crystal; symmetry; theory; remark; ΔH_mix relative to Ag₄AuSnSb₂ (P-4m2) and Ag₄AuSnBi₂ (P-4m2) [meV per atom]
orthorhombic Bi₃Sn₂Au₂Ag₈Sb; Fmm2, No. 42; r²SCAN; doubtful: the cell and its end members may not have kept one structure; -0.525